Simulation summary

Task: estimate the r2SCAN on HSE06 geometries result for an interstitial Ta atom in β-Si₃N₄ (charge +2, spin 3/2, about S6 symmetry, nucleus: Ta with 6 N at 2.37 Å, part of the defect and with the most spin) (remark: transition-metal guests' couplings missed their lab check; the orbital term is left out, and may be large; the isotropic part lacks core polarization; in a test radical the isotropic part was over 25% off the all-electron value).
Answer: ¹⁸¹Ta anisotropic hyperfine parameter b (A∥ = a + 2b) -4.48 MHz

Task: estimate the DD-PBE0 on HSE06 geometries result for Ta substituting for Hf in baddeleyite-type HfO₂ (charge 0, spin 1/2, about C1 symmetry, nucleus: Ta with 7 O at 2.01 to 2.22 Å, part of the defect and with the most spin) (remark: transition-metal guests' couplings missed their lab check; the orbital term is left out, and may be large; the isotropic part lacks core polarization).
Answer: ¹⁸¹Ta anisotropic hyperfine parameter b (A∥ = a + 2b) 76.9 MHz